Simulation summary

DFT-PBEsol gives VCrIr3Mn3 (space group P-6m2) (-1% uniaxial strain along [11-20]) a density of states within about 0.2 eV of the Fermi level of 1.280 states/eV per atom, an energy relative to the unstrained cell of 1.705 meV/atom and a uniaxial stress, positive in tension of -4.614 GPa.